DFT results

Calculations on the reaction O-Si(SiCl3)Cl2* + NH3 → O-Si(SiCl3)Cl(NH2)* + HCl (co-reactant's ligand exchange; following O-H* + Si2Cl6 → O-Si(SiCl3)Cl2* + HCl; the grafted Si is bonded to one O of the surface; SiCl3 = trichlorosilyl) on α-cristobalite SiO2(101) with 4.9 single silanols per nm² (1.63 nm² cell) with ωB97M-V//r2SCAN+rVV10 (remark: not checked against measurements) yield a binding energy before reaction (negative if bound) of -0.87 eV, a reaction energy with both reactants and products at infinite separation of 0.16 eV, an energy of the adsorbed products relative to the separated reactants, before desorption of -0.16 eV and a desorption energy of the gaseous product of 0.32 eV.
Calculations on the reaction PH3(g) + H* → PH2* + H2(g) (exchange with a surface group; the two bonds swap partners) at a surface Si atom that is rebonded to a step on H-covered Si(001)-2×1 with rebonded SB steps (4.73 nm² cell) with ωB97M-V//r2SCAN+rVV10 (remark: not checked against measurements) yield a binding energy before reaction (negative if bound) of -0.33 eV, a reaction energy with both reactants and products at infinite separation of -0.19 eV, an energy of the adsorbed products relative to the separated reactants, before desorption of -0.27 eV and a desorption energy of the gaseous product of 0.08 eV.